Computed values

At the r2SCAN+rVV10//rev-vdW-DF2 level, the Langmuir–Hinshelwood step cyclo[CH2CHCHCHCH2CHCHCH](a) + O(a) → cyclo[CCHCH2CHCHCHCH2CH](a) + OH(a) over Rh(111) (remark: the same calculation in rev-vdW-DF2 missed its lab check; the slab's lower magnetic state isn't used) shows an E_a relative to separately adsorbed reactants of 1.61 eV.
At the optB88-vdW//rev-vdW-DF2 level, the step MoCl4* + Si* → MoCl3* + SiCl* on Mo(110) with a preadsorbed Si coverage of 10.7 nm⁻² (surface cell area 1.12 nm²) (remark: the same calculation in rev-vdW-DF2 missed its lab check on clean surfaces' barriers; an adsorbed state may be short-lived; the saddle has no imaginary mode on a rigid slab; the surface itself rearranges; a lower minimum lies just before the saddle) shows an E_a relative to separately adsorbed reactants of 0.21 eV.
According to rev-vdW-DF2, the Langmuir–Hinshelwood step cyclo[CH(O)CHCHCHCH](a) + O(a) → cyclo[CCHCH(O)CHCH](a) + OH(a) over Ru(10-11) (remark: this method missed its lab check) has an E_a relative to separately adsorbed reactants of 1.58 eV.
According to r2SCAN+rVV10//rev-vdW-DF2, the surface reaction CH2C(ads) + O(ads) → CHC(ads) + OH(ads) on Ir(111) (remark: the same calculation in rev-vdW-DF2 missed its lab check) has an E_a relative to separately adsorbed reactants of 1.71 eV.